Computed values

outward diffusion of O at the W(110) surface, the most weakly bound atom of an adsorbed layer of 10.5 O atoms/nm² (6 per cell), with the others left on the surface, from its most stable site 2.15 to 4.3 Å deep to that up to 2.15 Å deep; RPBE on rescaled rev-vdW-DF2 geometries (remark: not checked against measurements; not the effective barrier, as the route passes a lower minimum that would trap the atom); saddle-point energy relative to the initial site, ZPE not included 0.69 eV
zincblende CdTe, phosphorus–phosphorus complex (P_Te–P_Te), charge +1, C2v symmetry; r2SCAN meta-GGA; d(P–P) at the defect (64-site cell, 1 k-point) 2.169 Å; net μ_spin 1 μ_B